{"formula": "MgTi₂Ir", "sg": "Fm-3m, No. 225", "case": "at the lattice parameters of MgSc₂Ir", "xc": "DFT-r2SCAN", "average nearest-neighbour interatomic distance [Å]": 2.887, "average distance from the Ti site to its 8 nearest neighbors [Å]": 2.887}
{"formula": "SiCl₄", "sg": "I-42m, No. 121", "case": "at the lattice parameters of SiBr₄", "xc": "HSE06+D3", "average nearest-neighbour interatomic distance [Å]": 2.018, "mean radius of the first coordination shell around the chlorine site [Å]": 2.018}
{"formula": "α′-Ag3In", "sg": "Pm-3m", "case": "+1% uniaxial strain along [111], other dimensions held", "xc": "DFT-r2SCAN", "average nearest-neighbour interatomic distance [Å]": 2.962, "smallest first-neighbour distance of silver [Å]": 2.962, "longest Ag–neighbour distance in the first coordination sphere [Å]": 2.981}
{"formula": "BaRhSnGe₂", "sg": "I4mm, No. 107", "case": "at the lattice parameters of BaNiSnGe₂", "xc": "DFT-r2SCAN", "average nearest-neighbour interatomic distance [Å]": 2.698, "average distance from the Rh site to its 5 nearest neighbors [Å]": 2.512}
{"formula": "Ru₂GaP", "sg": "P4/mmm, No. 123", "case": "at the lattice parameters of Ru₂AlP", "xc": "DFT-r2SCAN", "average nearest-neighbour interatomic distance [Å]": 2.520, "average distance from the Ga site to its 14 nearest neighbors [Å]": 2.751}
{"formula": "YbHgSn", "sg": "P63mc", "case": "+2% biaxial strain in the (0001) plane, other dimensions held", "xc": "DFT-r2SCAN", "average nearest-neighbour interatomic distance [Å]": 3.014, "smallest first-neighbour distance of tin [Å]": 2.940, "longest Sn–neighbour distance in the first coordination sphere [Å]": 3.560}
{"formula": "TiMoN₂", "sg": "P-6, No. 174", "case": "at the lattice parameters of ZrMoN₂", "xc": "DFT-r2SCAN", "average nearest-neighbour interatomic distance [Å]": 2.071, "mean radius of the first coordination shell around the titanium site [Å]": 2.172}
{"formula": "Sn6SeTe5", "sg": "C2/m", "case": "on the lattice of Pb6SeTe5", "xc": "DFT-PBEsol", "average nearest-neighbour interatomic distance [Å]": 3.136, "average distance from the Sn site to its 6 nearest neighbors [Å]": 3.195}
{"formula": "Zr₂SiGeO₈", "sg": "I-4m2, No. 119", "case": "+2% biaxial strain in (110), no Poisson relaxation", "xc": "DFT-r2SCAN", "average nearest-neighbour interatomic distance [Å]": 1.778, "smallest first-neighbour distance of zirconium [Å]": 2.134, "longest Zr–neighbour distance in the first coordination sphere [Å]": 2.365}
{"formula": "KNaPb₂Br₆", "sg": "R3, No. 146", "case": "+2.4% [1-100] uniaxial strain, lateral dimensions fixed", "xc": "DFT-r2SCAN", "average nearest-neighbour interatomic distance [Å]": 3.057, "smallest first-neighbour distance of lead [Å]": 3.024, "longest Pb–neighbour distance in the first coordination sphere [Å]": 3.091}
{"formula": "LuAt₃", "sg": "Cmcm, No. 63", "case": "at the lattice parameters of LaAt₃", "xc": "r2SCAN+D3(BJ)", "average nearest-neighbour interatomic distance [Å]": 3.219, "average distance from the Lu site to its 8 nearest neighbors [Å]": 3.339}
{"formula": "In5As3SO2", "sg": "Pmm2", "case": "+1.6% uniaxial strain along [100], other dimensions held", "xc": "DFT-r2SCAN", "average nearest-neighbour interatomic distance [Å]": 2.328, "smallest first-neighbour distance of arsenic [Å]": 2.587, "longest As–neighbour distance in the first coordination sphere [Å]": 2.666}
{"formula": "Al₂Te₅", "sg": "Cc, No. 9", "case": "at the lattice parameters of In₂Te₅", "xc": "r2SCAN+D3(BJ)", "average nearest-neighbour interatomic distance [Å]": 2.658, "average distance from the Al site to its 4 nearest neighbors [Å]": 2.673}
{"formula": "YTeBr", "sg": "P4/nmm, No. 129", "case": "at the lattice parameters of YTeCl", "xc": "DFT-r2SCAN", "average nearest-neighbour interatomic distance [Å]": 3.001, "average distance from the Br site to its 8 nearest neighbors [Å]": 3.024}
{"formula": "CaCd2Zn2Te5", "sg": "R3m", "case": "+1.5% uniaxial strain along [0001], other dimensions held", "xc": "DFT-HSE06", "average nearest-neighbour interatomic distance [Å]": 2.771, "smallest first-neighbour distance of calcium [Å]": 2.986, "longest Ca–neighbour distance in the first coordination sphere [Å]": 3.154}
{"formula": "La2NbAsO8", "sg": "I-4m2", "case": "+2% biaxial strain in the (100) plane, other dimensions held", "xc": "DFT-r2SCAN", "average nearest-neighbour interatomic distance [Å]": 1.896, "smallest first-neighbour distance of niobium [Å]": 1.853, "longest Nb–neighbour distance in the first coordination sphere [Å]": 1.856}
{"formula": "GeTe₂", "sg": "P2₁/c, No. 14", "case": "at the lattice parameters of SiTe₂", "xc": "r2SCAN+D3(BJ)", "average nearest-neighbour interatomic distance [Å]": 2.590, "average distance from the Ge site to its 4 nearest neighbors [Å]": 2.596}
{"formula": "Ru₃Zn", "sg": "Pmmm, No. 47", "xc": "DFT-r2SCAN", "average nearest-neighbour interatomic distance [Å]": 2.560, "unit cell dimension a [Å]": 2.720, "b-axis length [Å]": 3.828, "c [Å]": 5.179, "average distance from the Ru site to its 12 nearest neighbors [Å]": 2.676}
{"formula": "Lu₂Ga", "sg": "I4/mmm, No. 139", "case": "at the lattice parameters of Y₂Ga", "xc": "DFT-r2SCAN", "average nearest-neighbour interatomic distance [Å]": 3.118, "average distance from the Lu site to its 13 nearest neighbors [Å]": 3.462}
{"formula": "TiCo₂ZnGe₂", "sg": "P-3m1, No. 164", "case": "at the lattice parameters of ScCo₂ZnGe₂", "xc": "DFT-r2SCAN", "average nearest-neighbour interatomic distance [Å]": 2.471, "average distance from the Ti site to its 14 nearest neighbors [Å]": 3.000}
{"formula": "Al₂GeSe", "sg": "I-42d, No. 122", "case": "at the lattice parameters of Al₂GeS", "xc": "DFT-r2SCAN", "average nearest-neighbour interatomic distance [Å]": 2.398, "average distance from the Se site to its 4 nearest neighbors [Å]": 2.476}
{"formula": "Pb₂Sn₂SeTe₃", "sg": "R3m, No. 160", "case": "+1% biaxial strain in (0001), no Poisson relaxation", "xc": "DFT-HSE06", "average nearest-neighbour interatomic distance [Å]": 3.112, "smallest first-neighbour distance of selenium [Å]": 2.988, "longest Se–neighbour distance in the first coordination sphere [Å]": 3.244}
{"formula": "ZrPd₃", "sg": "I4/mmm, No. 139", "case": "at the lattice parameters of TaPd₃", "xc": "DFT-r2SCAN", "average nearest-neighbour interatomic distance [Å]": 2.754, "average distance from the Zr site to its 12 nearest neighbors [Å]": 2.780}
{"formula": "ZrNi2Si2", "sg": "I4/mmm", "case": "+2.4% biaxial strain in the (001) plane, other dimensions held", "xc": "DFT-r2SCAN", "average nearest-neighbour interatomic distance [Å]": 2.416, "smallest first-neighbour distance of zirconium [Å]": 2.962, "longest Zr–neighbour distance in the first coordination sphere [Å]": 3.082}